- Cl3 Ge1 H4 N1 (R3): HSE06+D3 theoretical E_gap 3.62 eV
- chalcopyrite CdSnP2 (I-42d), +6.75% shear strain between [001] and [100]: r2SCAN (remark: without LO-TO splitting) highest-frequency Γ mode without LO–TO splitting 347 cm^-1
- Al1 As1 In2 P2 (P-3m1): PET-OMat-S (machine-learned potential) (remark: without LO-TO splitting) highest-frequency Γ mode without LO–TO splitting 243 cm^-1
- Cd2 Ni3 W1 (P4/mmm): SevenNet-0 (machine-learned potential) E_f 0.01 eV atom⁻¹
- C3 N1 Zr4 (Cmmm): PBEsol electron-phonon resistivity at 300 K 14.6 μΩ·cm
- Ba1 Cr1 F6 (R-3m), +1% (0001) biaxial strain: r2SCAN maximum site-projected spin moment 1.783 μ_B, strain energy 1.177 meV atom⁻¹, mean in-plane stress (negative in compression) 1.226 GPa
- hexagonal Mn3Ge, -2.4% (11-20) biaxial strain: PET-OMat-S (machine-learned potential) strain energy 10.86 meV atom⁻¹, mean in-plane stress (negative in compression) -7.221 GPa
- Ag1 Rh2 Y3 (P4/mmm): PET-OMAD-S (machine-learned potential) (remark: without LO-TO splitting) highest-frequency Γ mode without LO–TO splitting 185 cm^-1